According to r²SCAN+rVV10, the AgHg2BSe4 (211) surface (I-4) has an E_surf of 0.40 J/m2.

According to DFT (LDA), the (10-13) surface of Ir3Si2 (P-3m1) has an E_surf of 2.60 J/m2.

At the r²SCAN+rVV10 level, the KCu2VSe4 (010) surface (Ama2) shows an E_surf of 0.24 J/m2.

According to DFT (r2SCAN), the Y6Al3O (111) surface (Cmc2_1) has an E_surf of 1.10 J/m2.